Calculated properties

orthorhombic BiInTi [Ima2, orthorhombic] by r2SCAN → mean Bader charge (Ti) 0.98 e, mean Bader charge (In) -0.32 e, mean Bader charge (Bi) -0.66 e
monoclinic Ba6SbS2Cl3 [C2/m, monoclinic] by r2SCAN+rVV10 → mean Bader charge (Ba) 1.30 e, mean Bader charge (Sb) -1.89 e, mean Bader charge (S) -1.55 e, mean Bader charge (Cl) -0.94 e
tetragonal RhAg2F6 [P4_2/mnm, tetragonal] by r2SCAN → mean Bader charge (Ag) 0.97 e, mean Bader charge (Rh) 1.86 e, mean Bader charge (F) -0.63 e
monoclinic AgPt3Ba6 [P2_1/m, monoclinic] by r2SCAN → mean Bader charge (Ba) 1.09 e, mean Bader charge (Pt) -1.77 e, mean Bader charge (Ag) -1.25 e
rhombohedral CdRb4Sb2 [R-3m, rhombohedral] by r2SCAN+rVV10 → mean Bader charge (Rb) 0.73 e, mean Bader charge (Cd) -0.18 e, mean Bader charge (Sb) -1.38 e
triclinic Ca13Sr2 [P-1, triclinic] by r2SCAN → mean Bader charge (Sr) 0.78 e, mean Bader charge (Ca) -0.12 e
CsTlGeSe2S [P-1] by r2SCAN+rVV10 → mean Bader charge (Cs) 0.81 e, mean Bader charge (Tl) 0.55 e, mean Bader charge (Ge) 1.19 e, mean Bader charge (Se) -0.83 e, mean Bader charge (S) -0.89 e
tetragonal Al2Ir2NiCrTi2 [P-4m2, tetragonal] by r2SCAN → mean Bader charge (Ti) 1.44 e, mean Bader charge (Cr) 0.15 e, mean Bader charge (Ni) -0.66 e, mean Bader charge (Ir) -3.05 e, mean Bader charge (Al) 1.87 e
orthorhombic CoFe14V [Cmmm, orthorhombic] by r2SCAN → mean Bader charge (V) 0.84 e, mean Bader charge (Fe) -0.04 e, mean Bader charge (Co) -0.32 e
orthorhombic Np2BaS4 [Cmcm, orthorhombic] by r2SCAN+rVV10 → mean Bader charge (Ba) 1.48 e, mean Bader charge (Np) 1.87 e, mean Bader charge (S) -1.31 e
orthorhombic Ga3Ru2Ni [Cmmm, orthorhombic] by r2SCAN → mean Bader charge (Ni) -0.24 e, mean Bader charge (Ru) -0.66 e, mean Bader charge (Ga) 0.52 e
orthorhombic CuNi6B2 [Immm, orthorhombic] by r2SCAN → mean Bader charge (Ni) 0.07 e, mean Bader charge (Cu) -0.01 e, mean Bader charge (B) -0.22 e
Ce3Ni2B2N3 [I4/mmm] by r2SCAN → mean Bader charge (Ce) 1.75 e, mean Bader charge (Ni) -0.16 e, mean Bader charge (B) 0.42 e, mean Bader charge (N) -1.91 e
LiVTeO6 [P-31c] by r2SCAN → mean Bader charge (Li) 0.93 e, mean Bader charge (V) 2.37 e, mean Bader charge (Te) 3.43 e, mean Bader charge (O) -1.12 e
monoclinic AlPtSe4 [P2/m, monoclinic] by r2SCAN+rVV10 → mean Bader charge (Pt) 0.18 e, mean Bader charge (Al) 2.21 e, mean Bader charge (Se) -0.60 e
Cs3Bi2PuTe6 [C2/m] by r2SCAN+rVV10 → mean Bader charge (Cs) 0.75 e, mean Bader charge (Bi) 0.90 e, mean Bader charge (Pu) 1.63 e, mean Bader charge (Te) -0.95 e
SrZn2Al [Cmcm] by r2SCAN → mean Bader charge (Sr) 1.33 e, mean Bader charge (Zn) -0.87 e, mean Bader charge (Al) 0.42 e
monoclinic PaLi2Rb2S4 [C2/m, monoclinic] by r2SCAN+rVV10 → mean Bader charge (Rb) 0.81 e, mean Bader charge (Li) 0.87 e, mean Bader charge (Pa) 2.22 e, mean Bader charge (S) -1.39 e
monoclinic Cu2Ra2O3 [C2/m, monoclinic] by r2SCAN → mean Bader charge (Ra) 1.55 e, mean Bader charge (Cu) 0.44 e, mean Bader charge (O) -1.33 e
BaIr4Se8 [C2/m] by r2SCAN → mean Bader charge (Ba) 1.45 e, mean Bader charge (Ir) 0.26 e, mean Bader charge (Se) -0.31 e
tetragonal Rh4Mg3Ca [P4/mmm, tetragonal] by r2SCAN → mean Bader charge (Ca) 1.22 e, mean Bader charge (Mg) 1.57 e, mean Bader charge (Rh) -1.48 e
monoclinic In4Ti2Hf3 [C2/m, monoclinic] by r2SCAN → mean Bader charge (Hf) 0.67 e, mean Bader charge (Ti) 0.79 e, mean Bader charge (In) -0.89 e
tetragonal Pt9RuCr2 [P4/mmm, tetragonal] by r2SCAN → mean Bader charge (Cr) 1.18 e, mean Bader charge (Ru) 0.57 e, mean Bader charge (Pt) -0.33 e
rhombohedral Sb2Te3 [R-3m] by r2SCAN+rVV10 → mean Bader charge (Sb) 0.60 e, mean Bader charge (Te) -0.40 e
Cu2Si [Cmcm] by r2SCAN → mean Bader charge (Cu) -0.02 e, mean Bader charge (Si) 0.04 e
orthorhombic Hg4As2O7 [Pnma, orthorhombic] by r2SCAN → mean Bader charge (Hg) 0.65 e, mean Bader charge (As) 2.77 e, mean Bader charge (O) -1.16 e
monoclinic EuPbF7 [P2_1, monoclinic] by r2SCAN → mean Bader charge (Pb) 2.56 e, mean Bader charge (Eu) 2.38 e, mean Bader charge (F) -0.71 e
C14H13Cl2NO2S [P-1] by r2SCAN+rVV10 → mean Bader charge (C) 0.02 e, mean Bader charge (H) 0.09 e, mean Bader charge (O) -1.38 e, mean Bader charge (N) -1.38 e, mean Bader charge (S) 3.10 e, mean Bader charge (Cl) -0.23 e
BaMg3GeN4 [Cm] by r2SCAN → mean Bader charge (Ba) 1.38 e, mean Bader charge (Mg) 1.68 e, mean Bader charge (Ge) 1.85 e, mean Bader charge (N) -2.07 e
orthorhombic RhPt2Sb [Cmmm, orthorhombic] by r2SCAN → mean Bader charge (Pt) -0.48 e, mean Bader charge (Rh) -0.01 e, mean Bader charge (Sb) 0.98 e
orthorhombic Al2Zn3Ba [Cmcm, orthorhombic] by r2SCAN → mean Bader charge (Ba) 1.16 e, mean Bader charge (Zn) -0.82 e, mean Bader charge (Al) 0.65 e
Zr7As4 [C2/m] by r2SCAN → mean Bader charge (Zr) 1.05 e, mean Bader charge (As) -1.84 e